## FePtAu2 (P4mm)
HSE06 hybrid DFT results
theoretical energy band gap: 0.0 eV